First-principles data

Within TPSS, a platinum dopant on a beryllium site (Pt_Be) in α-BeO (1 in 18) is found to have a net spin moment of the cell of 2 μB and a largest spin moment on one atom of 0.911 μB.
A neutral missing zinc atom (v_Zn) (site 1 of 2) in MgZn₂Te₃ in Cmc2₁, no. 36 (24-atom cell) was studied in r²SCAN (remark: doubtful: the moment doesn't fit the electron count, so bands are partly filled on this k-mesh), where its net spin moment of the cell equals 1.443 μB and its largest spin moment on one atom equals 0.220 μB.
A rhenium dopant on a magnesium site (Re_Mg) in Mg₂VO₄ in Fd3̄m, no. 227 (1 in 8) was studied in HSE06 (remark: doubtful), where its net spin moment of the cell equals 3 μB and its largest spin moment on one atom equals 2.251 μB.
The neutral fluorine interstitial (Fᵢ) in BaOsCoO₆ in P312, no. 149 (27-atom cell) was studied in GGA-PBEsol, where its net spin moment of the cell equals 2 μB and its largest spin moment on one atom equals 0.386 μB.
Within r²SCAN, a hydrogen dopant on an oxygen site (H_O) (3-fold site) in M-YTaO₄ (1 in 16) is found to have a net spin moment of the cell of 1 μB.
A titanium dopant on an yttrium site (Ti_Y) in hexagonal Y₂O₃ in P3̄m1, no. 164 (1 in 18) was studied in r²SCAN, where its net spin moment of the cell equals 1 μB and its largest spin moment on one atom equals 0.746 μB.
A ruthenium dopant on a niobium site (Ru_Nb) in monoclinic AlNbO₄ in C2/m, no. 12 (1 in 6) was studied in EV93, where its net spin moment of the cell equals 3.001 μB and its largest spin moment on one atom equals 1.834 μB.
A neutral missing cesium atom (v_Cs) in Cs₂RhF₄Cl₂ in I4/mmm, no. 139 (36-atom cell) was studied in r2SCAN+D3(BJ), where its net spin moment of the cell equals 5 μB and its largest spin moment on one atom equals 0.757 μB.